Calculated properties

* clean (001)-oriented monoclinic HfO2 surface, surface Hf atom (bonded to 5 O, and to O of the adsorbate; 0.9 Å below the adsorbate-free surface's top heavy atom) beside intact adsorbed EtOH, surface coverage 0.95 nm⁻²: r²SCAN ΔSCF on r²SCAN+rVV10 geometries (remark: its lab check passed, but had no case like this; the surface is metastable, as it has a lower form; its calibration, in a metal, may not carry over; at best metastable, as a reacted form is lower; less sure for a transition metal in a compound) Hf 4f7/2 XPS peak position on a binding-energy scale zeroed at the adsorbate-free surface's vacuum level and calibrated with one measured line 22.22 eV